Simulation summary

Ag1 Al1 Cu1 Ti1 (space group P4mm)
functional: HSE
remark: doubtful: it includes the strain energy of another functional's geometry
formation energy from the elements: -0.2 eV/atom

BeZnS2 (space group Pna21)
functional: PET-OMAD-S (machine-learned potential)
formation energy from the elements: -1.0 eV/atom

Al1 Ga1 In1 P3 (space group Cc)
functional: r2SCAN+D3(BJ)
formation energy from the elements: -0.5 eV/atom

Ir2 Sn2 Zn1 (space group P3̄m1)
functional: HSE
remark: doubtful: it includes the strain energy of another functional's geometry
formation energy from the elements: -0.3 eV/atom